| compound | space group | theory | average volume per atom [Å3/atom] |
|---|---|---|---|
| Y3Zn4Al2 | C2/m | PBEsol | 19.8 |